DFT results

tetragonal AlH₂F (space group P4/mmm) by r²SCAN -> enthalpy of formation -1.3 eV per atom
monoclinic ordered Hf₀.₁₂₅Ti₀.₈₇₅Si (space group Pm), (001)-plane biaxial strain: -1.5% by GGA-PBEsol -> V/N 15 A^3/atom
hexagonal Ag-In compound Ag₂In (space group P6₃/mmc) by GGA-PBEsol -> lattice parameter a 4.721 Å, lattice parameter c 5.733 Å, density 9.922 g/cc, average nearest-neighbor distance 2.772 Å
hexagonal cesium indium oxide CsInO₂ (space group P6₃/mmc), at 8 GPa by GGA-PBEsol -> calculated E_gap 2.4 eV
tetragonal strontium nickel arsenide SrNi₂As₂ (space group I4/mmm), (001)-plane biaxial strain: +1% by RPBE -> density of states within about 0.2 eV of the Fermi energy 0.679 states/eV per atom, strain energy per atom 1.161 meV per atom, mean in-plane stress (negative in compression) 0.976 GPa
Bi2Br3I3, sheet, +4.8% uniaxial strain in its plane, at right angles to a shortest lattice vector by GGA-PBE -> strain energy per atom 3.879 meV per atom, 2D uniaxial stress σ (positive in tension) 0.424 N/m
NbMo (space group Cmmm), +1.8% shear strain between [010] and [001] by GGA-PBE -> density of states within about 0.2 eV of the Fermi energy 0.633 states/eV per atom, avg. Fermi velocity vF 7.431 10⁵ m/s, strain energy per atom 2.001 meV per atom, stress in shear 2.087 GPa
monoclinic palladium platinum germanide PdPtGe (space group Pm) by GGA-PBE -> enthalpy of formation -0.4 eV per atom
beta-CuBr (space group P63mc) by AM05 -> calculated minimum direct band gap 1.004 eV [expt.: CuBr (cubic, F-43m): band gap 2.94 eV (300 K, direct)]
hexagonal lanthanum telluride LaTe (space group P6₃mc) by r²SCAN -> enthalpy of formation -1.2 eV per atom [expt.: LaTe (Fm-3m): formation enthalpy -279.2 kJ/mol (298 K, Knudsen effusion mass spectrometry)]
hexagonal magnesium sulfide MgS (space group P6₃mc) by r2SCAN+D3(BJ) -> static dielectric constant 6 [expt.: MgS (rock salt, Fm-3m): static permittivity 11]
rhombohedral MgGeN₂ (space group R3m) by vdW-DF-cx -> V/N 12 A^3/atom